{"formula": "cubic indium phosphide", "sg": "F4̄3m, no. 216", "case": "complex formed by a Sn-on-In substitution and a P-site vacancy (Sn_In–V_P)", "xc": "hybrid DFT (HSE06)", "remark": "at or just beyond a band edge in HSE06", "ε(0/-) − Ev [eV]": 1.39, "Ec − ε(0/-) [eV]": -0.03}
{"formula": "ordered Sr₀.₅Ca₀.₅Se", "sg": "P4/nmm, no. 129", "case": "La-on-Ca substitution (La_Ca)", "xc": "DD-RSH-CAM", "remark": "further charges may be stable", "ε(+/0) − Ev [eV]": 3.45, "Ec − ε(+/0) [eV]": 0.17}